Simulation summary

CdTe, substitutional Cu impurity at the Cd site (Cu_{Cd}), charge -1, atom: Cd with 4 Te at 2.82 to 2.86 Å, 4.5 Å from the defect; r2SCAN ΔSCF (remark: such values missed their lab check, which had only other elements); Cd 3d core-level shift relative to the perfect crystal -0.32 eV; initial-state Cd 3d binding-energy shift with respect to the pristine crystal -0.30 eV; final-state contribution to the Cd 3d core-level shift relative to the perfect crystal -0.02 eV